Calculated properties

Calculations on CsLa₃SbTe [I4/mmm, no. 139] with PBE yield a magnetic moment per atom of 0.00 μB/atom.
With VASP (PBEsol with hybrid band edges), we obtain for Be-doped (10^18.35 cm⁻³) GaAs alloyed with 40% GaP and grown at 1000 °C with an anion share of 0.25 a log10 of the hole concentration in cm⁻³ of 18.30, a log₁₀ of the charge carried by compensating defects in e per cm³ of 14.22 and a dopant supersaturation of -0.760 eV.